DFT results

Within HSE06, La on Si's site near the interface of Si4O5N2 on Si(001) (1.5 Å into the amorphous Si4O5N2 from interface 2, at a site bonded to 1 N + 3 O) (remark: one site in one model) is found to have a net magnetic moment (spin only) in charge state 0 of 1 μB, a La–O bond length, the shortest bond of the La atom, in charge state 0 of 2.174 Å, a Q(La) from IAO analysis, charge state 0 of 1.23 e and a maximum Hirshfeld spin moment on a single atom (Si), charge state 0 of 0.37 μB.
Within r2SCAN, In on Al's site near the interface of amorphous Al2O3 on amorphous InGa3Zn2O8 (2.3 Å into the amorphous Al2O3 from interface 2, at a site bonded to 4 O) (remark: one site in one model; involves a charge at which the stack's own anions bond to each other; the same calculation in HSE06 missed its lab check) is found to have an effective U for charge state +1 of -0.02 eV.
the reaction SiHCl3* → SiHCl2* + Cl* on Si-terminated NbSi2(10-12) precovered with 16.9 Nb per nm² (1.53 nm² cell) was studied in harmonic transition-state theory on optB88-vdW//rev-vdW-DF2 (remark: the same calculation in rev-vdW-DF2 missed its lab check on clean surfaces' barriers; the surface itself rearranges; the layer rearranges into a lower form than its reference; an adsorbed state may be short-lived; it may split as it lands; counts from the reactant's rearranged layer; the layer is metastable; the path may rise further; only an estimate, as no saddle converged; may be too fast, as any rise to the separated fragments isn't counted; a reactant or product has no intact minimum), where its log10 k<sub>f</sub>(200 °C) in s⁻¹ equals 10.0, its log10 k<sub>f</sub>(300 °C) in s⁻¹ equals 10.3 and its log10 k<sub>f</sub>(400 °C) in s⁻¹ equals 10.6.
An In atom (bonded to 5 O; 2.49 Å from the defect) at interstitial H (charge -1; as a hydroxyl; nearest metals Ga at 2.3 Å, In at 2.5 Å, Ga at 2.5 Å, In at 2.6 Å and In at 2.9 Å) in amorphous InGaZnO_x (In/Ga/Zn molar ratio 3/2/1) was studied in r2SCAN (remark: not checked against measurements; a learned potential made the glass; metals trap two of the electrons, and in HSE06 such forms are almost never as stable as charge +1; includes a lasting rearrangement of the glass; without the cell's charged background, about 0.2 eV higher per unit of positive charge; with the core hole its sign may differ), where its initial-state In 1s binding energy relative to the average for indium in the defect-free film equals -0.18 eV and its initial-state chemical shift of the In 1s XPS binding energy from the same atom's defect-free value equals 0.31 eV.